Computed values

compound	symmetry	system	method	result
FeCo2PtN	P4/mmm, no. 123	at 9 GPa	DFT (r2SCAN)	near-Fermi-level density of states (DOS, window half-width ≈ 0.2 eV) 0.514 states/eV per atom; spin polarisation in the vicinity of the Fermi level -66.74 %; largest atomic spin magnetic moment 2.897 μB
TaNbS4	P2/m, no. 10	-	HSE06+D3(BJ)	near-Fermi-level density of states (DOS, window half-width ≈ 0.2 eV) 0.331 states/eV per atom